Computed values

r2SCAN+rVV10 run on Ti2Nb in P-3m1 finished: max. atomic moment = 0.61 μ_B, μ_0M_s = 0.00 T, absolute DOS spin polarization at E_F = 0.00 %, magnetic energy difference ΔE = E_other − E_FM (lowest-energy other order) = -7 meV per magnetic atom
r2SCAN+rVV10 run on La4BiPdSe3 in R3m finished: shear modulus = 28 GPa, E = 75 GPa
Boltzmann equation in PET-MAD, on a structure that the potential relaxed and DFT didn't run on LiBaBi in Pnma, temperature: 300 finished: average phonon thermal conductivity at room temperature from Boltzmann transport with an ML potential = 2.10 W/(m·K), lattice thermal conductivity along the most conductive direction at room temperature from the Boltzmann transport equation with a machine-learned potential = 2.51 W/(m·K), smallest principal value of the MLIP-based BTE lattice thermal conductivity tensor at room temperature = 1.56 W/(m·K), lattice thermal conductivity anisotropy ratio κ_max/κ_min at room temperature (BTE, machine-learned potential) = 1.61, κ_L,avg (300 K, isotopically pure, BTE, MLIP) = 2.11 W/(m·K), MLIP-BTE average phonon linewidth normalized by frequency at room temperature = 2.16 %
r2SCAN meta-GGA run on DyFeB4 in Pbam finished: ΔE_f = -0.60 eV per atom
HSE06 hybrid DFT run on PbSnIr2O6 in P6_3/m finished: total magnetic moment per atom = 0.00 μB per atom
r2SCAN+rVV10, from the optical spectrum run on Sr6Nb7O21 in R-3 finished: plasma frequency of the conduction electrons = 3.81 eV
AMSET without the carriers' screening of phonons (r2SCAN's bands fitted to HSE06's, with spin-orbit coupling) run on stibnite antimony sulfide finished: Fröhlich scattering fraction for holes in the impurity-free crystal at 600 K = 95 %, AMSET p-type PF_best/PF_worst at 600 K and the optimal doping for the best axis = 4.2, doping-optimised p-type AMSET power factor along the most favourable axis at 600 K = 7.5 μW/(cm K²), σ (p = 10¹⁹ cm⁻³, 600 K, AMSET) = 6 S/cm, AMSET-calculated mobility at 600 K for a hole concentration of 10¹⁹ cm⁻³ = 4 cm²/(V s)
Boltzmann equation in PET-MAD, on a structure that the potential relaxed and DFT didn't run on MgNiO3 in R-3, temperature: 300 finished: coherence fraction κ_C/κ_L at room temperature (MLIP, BTE) = 1.12 %, 4-phonon scattering normalised by total scattering for heat-transporting modes at room temperature (phonon Boltzmann equation, MLFF) = 4.5 %, phonon mean free path at which the normalized cumulative κ_L reaches 0.5 (BTE with an MLFF, T = 300 K) = 55.5 nm, MLIP lattice thermal conductivity in the a direction at room temperature from the phonon BTE = 25.85 W/(m·K), BTE-calculated LTC along the b axis at room temperature using a machine-learning force field (MLFF) = 25.85 W/(m·K), κ_ph ∥ c (300 K, BTE, ML potential) = 18.64 W/(m·K)
a fit to the RPA's screening (on r2SCAN's bands) run on Ba2AlTaO6 in Fm-3m finished: screening parameter μ = 1.46 Å⁻¹
r2SCAN+rVV10 run on Nd2Bi (112) in I4/mmm finished: surface energy = 0.94 J/m²
r2SCAN meta-GGA run on ordered PbHf0.5Ti0.5O3 in Pc finished: total magnetic moment per atom = 0.00 μB per atom
r2SCAN meta-GGA run on NdCrOSeS (001) in C2/m (remark: may be polar) finished: surface energy = 1.03 J/m²
DFT (PBEsol) run on Ni2FeO4 in Fd-3m finished: e-ph-limited resistivity at room temperature, minimised over current direction = 316.43 μΩ cm, average phonon-limited current spin polarization = -100 %, magnitude of the mean phonon-limited current spin polarization = 100 %, maximum current spin polarization in any direction (electron–phonon scattering only) = 100 %
DFT (PBEsol) run on Ra2Pd2Au in Cmce finished: density = 10.73 g/cm³, signed distance to the hull of all other phases (positive above) = 20 meV atom⁻¹, DOS(E_F) = 0.59 per eV per atom
DFT (PBEsol) run on Mg6AuAl3 in P6_3mc finished: density = 3.45 g/cm³, signed distance to the hull of all other phases (positive above) = 79 meV atom⁻¹, DOS(E_F) = 0.36 per eV per atom
r2SCAN meta-GGA run on Li2BeGeS4 in Pna2_1 finished: atomic volume = 18.4 Å³ per atom
r2SCAN+rVV10 run on RuSiSe in Pmn21, temperature: 300, grain: 20 finished: κ_L,c(300 K) from DFT (r2SCAN) + phonon BTE = 26.44 W/(m·K)
r2SCAN meta-GGA run on Li2Ba3Te2F4 in I4/mmm finished: compression modulus = 42 GPa
Boltzmann equation in r2SCAN run on BaPtO3 in P63cm, temperature: 300 finished: mean κ_lat at room temperature obtained by solving the phonon Boltzmann equation with r2SCAN force constants = 9.17 W/(m·K), lowest directional κ_L at room temperature (r2SCAN) = 1.98 W/(m·K), κ_ph anisotropy (most conductive over least conductive direction) at room temperature in r2SCAN = 11.9, mean phonon Γ/ω (r2SCAN, 300 K) = 1.3 %, off-diagonal fraction κ_OD/κ_L at room temperature (BTE, r2SCAN) = 3.44 %
r2SCAN meta-GGA run on rock-salt CaO in Fm-3m finished: compression modulus = 117 GPa; vs experimental value: bulk modulus 112 GPa (300 K, adiabatic)
Boltzmann equation in the hybrid HSE06 run on Cu3GeTa2NbO11 in C2/c finished: relative coherence contribution to the lattice thermal conductivity at room temperature (HSE06) = 30 %, lattice thermal conductivity anisotropy ratio κ_max/κ_min at room temperature (BTE, HSE06) = 1.26, lattice thermal conductivity along the least conductive direction at room temperature (BTE, HSE06) = 2.32 W/(m·K), mean relative phonon linewidth at room temperature (HSE06) = 3.1 %, mean phonon thermal conductivity at room temperature from Boltzmann transport with the HSE06 hybrid functional = 2.54 W/(m·K)
r2SCAN meta-GGA run on ordered Mg0.5Cd0.5SiAsP in P1 finished: high-frequency dielectric constant ε_∞ (r2SCAN) = 9.28
r2SCAN meta-GGA run on ordered KSn0.25Si1.75As3 in C2/c, temperature: 300 finished: largest principal value of the r2SCAN BTE lattice thermal conductivity tensor at room temperature = 1.17 W/(m·K), direction-averaged phonon thermal conductivity of the isotopically pure crystal at room temperature from the Boltzmann transport equation with r2SCAN = 0.93 W/(m·K), 4ph scattering rate Γ_4ph normalised by the total rate for heat-carrying modes at room temperature (BTE with r2SCAN force constants) = 20.0 %, phonon mean free path at which the normalized cumulative κ_L reaches 0.5 (BTE with r2SCAN, T = 300 K) = 11.6 nm, κ_L along a at room temperature (BTE, r2SCAN) = 1.17 W/(m·K), κ_ph(300 K) parallel to b from the Peierls–Boltzmann equation at the r²SCAN level = 1.15 W/(m·K)
r2SCAN+rVV10 run on Ru2TiGe in P63/mmc finished: compression modulus = 217 GPa